low-density amorphous InGaZnO4 (5.53 g/cm³), O atom (bonded to 1 Ga and 2 Zn; 3.81 Å from the defect) at interstitial H (charge +1; as a hydroxyl; nearest metals Ga at 2.5 Å, In at 2.7 Å, In at 2.7 Å, In at 2.8 Å and Zn at 3.1 Å); HSE06 on r2SCAN geometries (remark: such values missed their lab check; a learned potential made the glass); ¹⁷O quadrupole coupling constant (C_Q) 5.67 MHz